molecular O₂ interstitial defect in a-InGaZnO₄ cooled at a rate of 270 K ps⁻¹, mean over sites beside voids
functional: HSE06 (relaxed in HSE06)
remark: a learned potential made the glass; not checked against measurements, and a related check on crystals missed
effective U parameter (correlation energy): 0.41 eV

C vacancy near the interface of SiO2 on 4H-SiC(1-100), 5.6 Å into the 4H-SiC from interface 1, at a site bonded to 4 Si
functional: DFT-r2SCAN
remark: one site in one model; the same calculation in HSE06 missed its lab check
effective electron correlation energy, U_eff, of the defect in charge state +1: 0.32 eV
effective electron correlation energy, U_eff, of the defect in charge state 0: 0.79 eV